First-principles data

When a missing selenium atom paired with a missing selenium atom in zinc-blende SeZn (F-43m) (charge state +2) is calculated with r2SCAN meta-GGA (remark: such values missed their lab check, which had only other elements), the initial-state Zn 2p binding-energy shift from the perfect crystal (one atom 4.6 Å from the defect's centre) is 0.52 eV, the initial-state Se 3d binding-energy shift from the perfect crystal (one atom 4.7 Å from the defect's centre) is 0.71 eV, the initial-state Se 3d binding-energy shift from the perfect crystal (one atom 4.8 Å from the defect's centre) is 0.58 eV, the initial-state Zn 2p binding-energy shift from the perfect crystal (one atom 4.9 Å from the defect's centre) is 1.06 eV, the initial-state Se 3d binding-energy shift from the perfect crystal (one atom 5.2 Å from the defect's centre) is 0.43 eV and the initial-state Se 3d binding-energy shift from the perfect crystal (one atom 5.9 Å from the defect's centre) is 0.73 eV.